Task: estimate the MACE-MPA-0 (machine-learned potential) result for MgCdInBi (Pmmm) (ε_[001] = -2.4%, uniaxial) (remark: doubtful: it relaxed to a cell whose proportions differ from the given one's by over 8%).
Answer: total energy per atom referenced to zero strain 0.895 meV atom⁻¹ and σ_uniaxial (tensile > 0) -0.425 GPa

Q: What does PET-OMat-S+D3(BJ) (machine-learned potential) give for HfSSe (P3m1) ((0001) biaxial strain, ε = -2.4%)?
A: The total energy per atom referenced to zero strain is 12.36 meV atom⁻¹ and the average in-plane stress (tensile positive) is -3.719 GPa.

Q: What does PET-OMat-S+D3(BJ) (machine-learned potential) give for alpha-quartz SiO2 (P3221) (+1.5% uniaxial strain along [0001], other dimensions held)?
A: The total energy per atom referenced to zero strain is 0.918 meV atom⁻¹ and the σ_uniaxial (tensile > 0) is 1.544 GPa.

Task: estimate the r²SCAN result for Sn5S2Te3 (Cm) ((001) biaxial strain, ε = -2%).
Answer: total energy per atom referenced to zero strain -2.836 meV atom⁻¹ and average in-plane stress (tensile positive) -0.901 GPa